Computed values

Formula	System	Method	Remark	Base-10 logarithm of the TiN(100)-to-Si3N4 uptake rate ratio at 150 °C	Base-10 logarithm of the TiN(100)-to-Si3N4 uptake rate ratio at 250 °C	Base-10 logarithm of the TiN(100)-to-Si3N4 uptake rate ratio at 350 °C
bare (100)-oriented TiN relative to amorphous Si3N4 with surface group densities of 4.3 nm⁻² for NH2 and 4.3 nm⁻² for NH	initial uptake of trihydrido(trimethylamine)aluminium with no inhibitor, precursor partial pressure 10 Pa	transition-state theory on r²SCAN+rVV10 (no better than guessing on published processes)	this method missed its lab check on sticking probabilities; first steps on ideal surfaces, not a film's selectivity; one patch of a glass that a learned potential made; the slab has a lower form; this approach missed its lab check on selectivity; uptake on TiN(100) may be too high	0.0	0.0	-0.2